First-principles data

[ωB97M-V/SMD//B3LYP-D4] the aqueous cleavage of the Si-N bond of Si(OH)3-NHSi(OH)3 (a cluster model of silicon nitride) by H2F3⁻, 3 further explicit waters, etchant at 1 mol/L, associative path (remark: this method missed its lab check; ωB97M-V's Si-N barriers are far below those from measured etch rates): Gibbs energy of activation at 25 °C taken as the largest increase from the reactants or any preceding minimum = 37.4 kJ mol⁻¹, log10 of the Eyring rate constant per bond (s⁻¹) at 25 °C and 1 M etchant = 6.2, dilute-limit log k at 25 °C (k = second-order Eyring rate constant per bond in M⁻¹ s⁻¹) = 6.2
[PBE0-D3(BJ)/SMD//B3LYP-D4] Si–Si bond-breaking reaction between water and Si(OH)3-Si(SiH3)2GeH3 (a cluster representing SiGe) under aqueous conditions, associative reaction in pure water with 3 more waters included explicitly, alternative to the lowest route found (remark: this method missed its lab check): Gibbs energy of activation at 25 °C taken as the largest increase from the reactants or any preceding minimum = 72.1 kJ mol⁻¹
[r²SCAN-D4/SMD//B3LYP-D4] Si–C bond breaking by F⁻ in aqueous solution for Si(OH)3–CF3, a cluster model of an unexposed or plasma-treated low-k dielectric film, explicit solvation by 3 further H2O, 1 mol dm⁻³ etchant, by an associative mechanism (remark: this method missed its lab check): Gibbs energy of activation at 25 °C taken as the largest increase from the reactants or any preceding minimum = 67.8 kJ mol⁻¹, log10 of the Eyring rate constant per bond (s⁻¹) at 25 °C and 1 M etchant = 0.9
[LC-ωPBE-D3(BJ)/SMD//B3LYP-D4] the aqueous cleavage of the Si-O bond of Si(CH3)(OH)2-OSiH3 (a cluster model of a low-k organosilicate) by HF, 6 further explicit waters, etchant at 1 mol/L, associative path (remark: this method missed its lab check): Gibbs energy of activation at 25 °C taken as the largest increase from the reactants or any preceding minimum = 65.2 kJ mol⁻¹, log10 of the Eyring rate constant per bond (s⁻¹) at 25 °C and 1 M etchant = 1.4
[ωB97M-V/C-PCM//B3LYP-D4] aqueous cleavage of the Si-Si bond of SiH(OSiH3)(SiH3)-SiH3 (a cluster model of silicon's native oxide) by water (helped by H3PO4), explicit solvation by 3 further H2O, 1 mol dm⁻³ etchant, by an associative mechanism (remark: this method missed its lab check): Gibbs energy of activation at 25 °C taken as the largest increase from the reactants or any preceding minimum = 134.1 kJ mol⁻¹, log10 of the Eyring rate constant per bond (s⁻¹) at 25 °C and 1 M etchant = -10.7
[LC-ωPBE-D3(BJ)/SMD//B3LYP-D4] Si-N bond breaking by H2O (aqueous, Si3N4 cluster model SiF3-N(SiH3)2), 1 extra explicit H2O, pure water, associative mechanism (remark: this method missed its lab check; ωB97M-V's Si-N barriers are far below those from measured etch rates): Gibbs energy of activation at 25 °C taken as the largest increase from the reactants or any preceding minimum = 59.0 kJ mol⁻¹, base-10 logarithm of the per-bond Eyring rate (s⁻¹) in neat water at 25 °C = 2.5
[PBE0-D3(BJ)/SMD//B3LYP-D4] the aqueous cleavage of the Zr-O bond of Zr(OH)3-OSi(OH)3 (a cluster model of a silicate of Zr) by H3PO4, 3 further explicit waters, etchant at 1 mol/L, an alternative to the lowest path found, a path on which the metal first binds the new group (remark: this method missed its lab check; the metal has fewer neighbors than in many solids, so may react far more easily than its film; the metal may hold too few waters; ωB97M-V's barriers on metals are below measured ones; forms with a further bridge, which can be much lower, were left out): Gibbs energy of activation at 25 °C taken as the largest increase from the reactants or any preceding minimum = 55.0 kJ mol⁻¹
[PBE0-D3(BJ)/SMD//B3LYP-D4] hydrolytic Si–F scission in Si(OH)3-F by H3O⁺ under acidic aqueous conditions, plus 4 explicit H2O, etchant conc. 1 M, proceeding associatively on a path other than the lowest found (remark: this method missed its lab check; probably too high, as the hydronium must stay beside the bond): Gibbs energy of activation at 25 °C taken as the largest increase from the reactants or any preceding minimum = 91.3 kJ mol⁻¹
[r²SCAN-D4/SMD//B3LYP-D4] aqueous cleavage of the Al-O bond of Al(OH)2(H2O)-OSi(OH)3 (a cluster model of a silicate of Al) by water (helped by NH3), hydrolytic pathway, 1 M etchant, 3 added explicit waters (remark: this method missed its lab check; the metal has fewer neighbors than in many solids, so may react far more easily than its film; the metal may hold too few waters; ωB97M-V's barriers on metals are below measured ones; forms with a further bridge, which can be much lower, were left out): Gibbs energy of activation at 25 °C taken as the largest increase from the reactants or any preceding minimum = 68.4 kJ mol⁻¹, log10 of the Eyring rate constant per bond (s⁻¹) at 25 °C and 1 M etchant = 0.8
[LC-ωPBE-D3(BJ)/SMD//B3LYP-D4] acid hydrolysis of the Si–O bond in the SiO2 cluster model Si(OH)F2-OSiH3 by aqueous H3O⁺, explicit solvation by 6 further H2O, 1 mol dm⁻³ etchant, by an associative mechanism (remark: this method missed its lab check; probably too high, as the hydronium must stay beside the bond): Gibbs energy of activation at 25 °C taken as the largest increase from the reactants or any preceding minimum = 61.6 kJ mol⁻¹, log10 of the Eyring rate constant per bond (s⁻¹) at 25 °C and 1 M etchant = 2.0
[ωB97M-V/SMD//B3LYP-D4] wet chemical oxidation of the Ge-Si bond in SiGe (cluster model Ge(GeH3)(SiH3)(OH)-SiH3) by HO2⁻ in water, explicit solvation by 3 extra H2O, etchant conc. 1 M, nonconcerted oxidation, alternate mechanism to the lowest found (remark: this method missed its lab check; ωB97M-V's barriers for Ge and SiGe are far above those from measured etch rates): Gibbs energy of activation at 25 °C taken as the largest increase from the reactants or any preceding minimum = 36.4 kJ mol⁻¹
[r²SCAN-D4/SMD//B3LYP-D4] the aqueous oxidation of the Si-Si bond of Si(OH)-Si at a corner of a ten-atom cage cut from silicon and capped with H, as on a (111) face (a cluster model of silicon) by ClO⁻, 3 further explicit waters, etchant at 1 mol/L, one-step oxidation (remark: this method missed its lab check; only the oxidant's O transfer was searched, and its Cl transfer may be much faster): Gibbs energy of activation at 25 °C taken as the largest increase from the reactants or any preceding minimum = 35.4 kJ mol⁻¹, log10 of the Eyring rate constant per bond (s⁻¹) at 25 °C and 1 M etchant = 6.6
[LC-ωPBE-D3(BJ)/SMD//B3LYP-D4] the aqueous cleavage of the Si-Si bond of Si(OH)F-Si on an edge of a ten-atom cage cut from silicon and capped with H, as on a (100) face (a cluster model of silicon) by NH2O⁻, 3 further explicit waters, etchant at 1 mol/L, associative path (remark: this method missed its lab check): Gibbs energy of activation at 25 °C taken as the largest increase from the reactants or any preceding minimum = 33.6 kJ mol⁻¹, log10 of the Eyring rate constant per bond (s⁻¹) at 25 °C and 1 M etchant = 6.9
[ωB97M-V/SMD//B3LYP-D4] HF2⁻-induced splitting of SiF3-NHCH3 (SiCN model cluster) at its Si–N bond under aqueous conditions, explicit solvation by 3 further H2O, 1 mol dm⁻³ etchant, by an associative mechanism (remark: this method missed its lab check; ωB97M-V's Si-N barriers are far below those from measured etch rates): Gibbs energy of activation at 25 °C taken as the largest increase from the reactants or any preceding minimum = 59.8 kJ mol⁻¹, log10 of the Eyring rate constant per bond (s⁻¹) at 25 °C and 1 M etchant = 2.3
[ωB97M-V/C-PCM//B3LYP-D4] H3PO4-induced splitting of Si(OH)F2-OSiH3 (SiO2 model cluster) at its Si–O bond under aqueous conditions, explicit solvation by 2 further H2O, 1 mol dm⁻³ etchant, by an associative mechanism (remark: this method missed its lab check): Gibbs energy of activation at 25 °C taken as the largest increase from the reactants or any preceding minimum = 48.2 kJ mol⁻¹, log10 of the Eyring rate constant per bond (s⁻¹) at 25 °C and 1 M etchant = 4.3
[r²SCAN-D4/SMD//B3LYP-D4] the aqueous cleavage of the Ge-O bond of Ge(SiH3)3-OH (a cluster model of SiGe) by F⁻, 3 further explicit waters, etchant at 1 mol/L, associative path (remark: this method missed its lab check; rough, as its top isn't a saddle): Gibbs energy of activation at 25 °C taken as the largest increase from the reactants or any preceding minimum = 74.7 kJ mol⁻¹, log10 of the Eyring rate constant per bond (s⁻¹) at 25 °C and 1 M etchant = -0.3
[ωB97M-V/SMD//B3LYP-D4] oxidation of the Si–H bond in the SiGe cluster model SiH2(GeH3)–H by ClO⁻ in water, with 3 extra water molecules treated explicitly, 1 mol L⁻¹ etchant, oxidation via a multistep mechanism (remark: this method missed its lab check; only the oxidant's O transfer was searched, and its Cl transfer may be much faster): Gibbs energy of activation at 25 °C taken as the largest increase from the reactants or any preceding minimum = 93.3 kJ mol⁻¹, log10 of the Eyring rate constant per bond (s⁻¹) at 25 °C and 1 M etchant = -3.5, dilute-limit log k at 25 °C (k = second-order Eyring rate constant per bond in M⁻¹ s⁻¹) = -3.5
[r²SCAN-D4/SMD//B3LYP-D4] W–O bond cleavage in WO2(OH)-OWO2OH (a cluster model of WO3) by Cl⁻ in aqueous solution, alternative path (not the lowest found) with the incoming ligand adding to the metal first, 3 extra explicit waters, 1 M etchant (remark: this method missed its lab check; the metal has fewer neighbors than in many solids, so may react far more easily than its film; the metal may hold too few waters; ωB97M-V's barriers on metals are below measured ones; forms with a further bridge, which can be much lower, were left out): Gibbs energy of activation at 25 °C taken as the largest increase from the reactants or any preceding minimum = 46.5 kJ mol⁻¹
[ωB97M-V/SMD//B3LYP-D4] the aqueous oxidation of the Si-H bond of Si(GeH3)(SiH3)2-H (a cluster model of SiGe) by H2O2, 3 further explicit waters, etchant at 1 mol/L, an alternative to the lowest path found, one-step oxidation (remark: this method missed its lab check; probably too high, as this functional overestimates saddles with a long O-O bond): Gibbs energy of activation at 25 °C taken as the largest increase from the reactants or any preceding minimum = 181.1 kJ mol⁻¹
[r²SCAN-D4/SMD//B3LYP-D4] In–O bond rupture by aqueous HF attack on indium silicate modeled as the [In(OH)3–OSi(OH)3]⁻ cluster, alternative path (not the lowest found) with the incoming ligand adding to the metal first, 3 extra explicit waters, 1 M etchant (remark: this method missed its lab check; the metal has fewer neighbors than in many solids, so may react far more easily than its film; the metal may hold too few waters; ωB97M-V's barriers on metals are below measured ones; forms with a further bridge, which can be much lower, were left out): Gibbs energy of activation at 25 °C taken as the largest increase from the reactants or any preceding minimum = 20.0 kJ mol⁻¹
[ωB97M-V/SMD//B3LYP-D4] the aqueous cleavage of the Si-N bond of SiF3-N(CH3)2 (a cluster model of SiCN) by water (helped by H3PO4), 3 further explicit waters, etchant at 1 mol/L, associative path (remark: this method missed its lab check; rough, as its top isn't a saddle; ωB97M-V's Si-N barriers are far below those from measured etch rates): Gibbs energy of activation at 25 °C taken as the largest increase from the reactants or any preceding minimum = 62.3 kJ mol⁻¹, log10 of the Eyring rate constant per bond (s⁻¹) at 25 °C and 1 M etchant = 1.9
[ωB97M-V/SMD//B3LYP-D4] the aqueous cleavage of the Si-O bond of Si(OH)2F-OSiH3 (a cluster model of SiO2) by HF2⁻, 2 further explicit waters, etchant at 1 mol/L, associative path (remark: this method missed its lab check; rough, as its top isn't a saddle): Gibbs energy of activation at 25 °C taken as the largest increase from the reactants or any preceding minimum = 28.8 kJ mol⁻¹, log10 of the Eyring rate constant per bond (s⁻¹) at 25 °C and 1 M etchant = 7.7, dilute-limit log k at 25 °C (k = second-order Eyring rate constant per bond in M⁻¹ s⁻¹) = 7.7
[r²SCAN-D4/SMD//B3LYP-D4] the aqueous cleavage of the Si-O bond of Si(OSiH3)(CH3)2-OSiH3 (a cluster model of a low-k organosilicate) by HF with H3PO4, 3 further explicit waters, etchant at 1 mol/L, its parts already together, associative path (remark: this method missed its lab check): Gibbs energy of activation at 25 °C taken as the largest increase from the reactants or any preceding minimum = 82.4 kJ mol⁻¹, base-10 logarithm of the per-bond Eyring rate in s⁻¹ at 25 °C and a pre-associated etchant concentration of 1 mol L⁻¹ = -1.6
[ωB97M-V/C-PCM//B3LYP-D4] Si-N bond scission by aqueous HF in Si(OH)3-NHSiH3 (a model cluster for Si3N4), explicit solvation by 2 further H2O, 1 mol dm⁻³ etchant, by an associative mechanism (remark: this method missed its lab check; ωB97M-V's Si-N barriers are far below those from measured etch rates): Gibbs energy of activation at 25 °C taken as the largest increase from the reactants or any preceding minimum = 59.2 kJ mol⁻¹, log10 of the Eyring rate constant per bond (s⁻¹) at 25 °C and 1 M etchant = 2.4
[r²SCAN-D4/SMD//B3LYP-D4] the aqueous cleavage of the Hf-N bond of HfF3-NHHf(OH)3 (a cluster model of the oxidised surface of a nitride of Hf) by water, 3 further explicit waters, in pure water, hydrolysis (remark: this method missed its lab check; the metal has fewer neighbors than in many solids, so may react far more easily than its film; the metal may hold too few waters; ωB97M-V's barriers on metals are below measured ones; forms with a further bridge, which can be much lower, were left out): Gibbs energy of activation at 25 °C taken as the largest increase from the reactants or any preceding minimum = 57.2 kJ mol⁻¹, base-10 logarithm of the per-bond Eyring rate (s⁻¹) in neat water at 25 °C = 2.8
[LC-ωPBE-D3(BJ)/SMD//B3LYP-D4] aqueous oxidation of the Si-H bond of SiH(GeH3)2-H (a SiGe cluster model) by H2O2 with F⁻, microsolvated by 3 additional waters, 1 M etchant with its components preassociated, oxidation via a stepwise route (remark: this method missed its lab check): Gibbs energy of activation at 25 °C taken as the largest increase from the reactants or any preceding minimum = 154.4 kJ mol⁻¹, base-10 logarithm of the per-bond Eyring rate in s⁻¹ at 25 °C and a pre-associated etchant concentration of 1 mol L⁻¹ = -14.3
[DLPNO-CCSD(T)/CBS//B3LYP-D4 plus ωB97M-V/SMD solvation] Si(SiH3)F2-H + F⁻ + NH4⁺ (aq), Si-H bond cleavage (Si cluster), 3 additional explicit water molecules, 1 M preassociated etchant, alternative associative pathway, not the lowest path found (remark: this method missed its lab check; rough, as a constrained structure stands in for a saddle): Gibbs energy of activation at 25 °C taken as the largest increase from the reactants or any preceding minimum = 88.7 kJ mol⁻¹
[r²SCAN-D4/SMD//B3LYP-D4] hydrolysis of the Si-Si bond in Si(SiH3)F2-SiH3 (a cluster model of silicon) in aqueous solution, no further explicit waters, etchant at 1 mol/L, direct path with no adduct (remark: this method missed its lab check): Gibbs energy of activation at 25 °C taken as the largest increase from the reactants or any preceding minimum = 132.1 kJ mol⁻¹, base-10 logarithm of the per-bond Eyring rate (s⁻¹) in neat water at 25 °C = -10.3
[ωB97M-V/SMD//B3LYP-D4] Ge–Si bond cleavage in GeH2(SiH3)-SiH3 (a cluster model of SiGe) by F⁻ in aqueous solution, no further explicit waters, etchant at 1 mol/L, direct path with no adduct (remark: this method missed its lab check; rough, as its top isn't a saddle; with so few waters the barrier may be far off; ωB97M-V's barriers for Ge and SiGe are far above those from measured etch rates): Gibbs energy of activation at 25 °C taken as the largest increase from the reactants or any preceding minimum = 94.7 kJ mol⁻¹, log10 of the Eyring rate constant per bond (s⁻¹) at 25 °C and 1 M etchant = -3.8, dilute-limit log k at 25 °C (k = second-order Eyring rate constant per bond in M⁻¹ s⁻¹) = -3.8
[PBE0-D3(BJ)/SMD//B3LYP-D4] the aqueous cleavage of the Si-O bond of SiF3-OSiH3 (a cluster model of SiO2) by OH⁻, 1 further explicit water, etchant at 1 mol/L, associative path (remark: this method missed its lab check; with so few waters the barrier may be far off): Gibbs energy of activation at 25 °C taken as the largest increase from the reactants or any preceding minimum = 78.9 kJ mol⁻¹, log10 of the Eyring rate constant per bond (s⁻¹) at 25 °C and 1 M etchant = -1.0
[PBE0-D3(BJ)/SMD//B3LYP-D4] NH3-promoted aqueous-phase hydrolysis of the Si-N linkage in the Si(CH3)3-NHSiH3 cluster representing SiCN, 3 extra explicit H2O, [etchant] = 1 M, direct, adduct-free alternative to the lowest pathway found (remark: this method missed its lab check; ωB97M-V's Si-N barriers are far below those from measured etch rates): Gibbs energy of activation at 25 °C taken as the largest increase from the reactants or any preceding minimum = 118.1 kJ mol⁻¹
[DLPNO-CCSD(T)/CBS//B3LYP-D4 plus ωB97M-V/SMD solvation] cleavage of the Si–Cl bond in Si(SiH3)3–Cl (a cluster model of halogen-etched silicon) by HF in aqueous solution, no further explicit waters, etchant at 1 mol/L, direct path with no adduct (remark: this method missed its lab check): Gibbs energy of activation at 25 °C taken as the largest increase from the reactants or any preceding minimum = 167.5 kJ mol⁻¹, log10 of the Eyring rate constant per bond (s⁻¹) at 25 °C and 1 M etchant = -16.6